DFT results

Within r²SCAN+rVV10, Fe₂Ga₂S₅ (P6₃/mmc, hexagonal) (remark: not the ground state) is found to have a cell parameter a of 3.600 angstrom, a lattice parameter c of 30.16 angstrom, a crystallographic density D_x of 4.037 g/cc, an average nearest-neighbour interatomic distance of 2.317 angstrom and a mean layer spacing of 15.08 angstrom.